First-principles data

At the r2SCAN level, In5Bi3 (I4/mcm, tetragonal) shows an energy of formation of 0.04 eV/atom. In the lab, Na2PbO3 (phase not stated) shows a formation enthalpy of -1.48 eV/atom (298 K). At the HSE06 level, sodium plumbate (C2/c, monoclinic) shows an energy of formation of -1.25 eV/atom.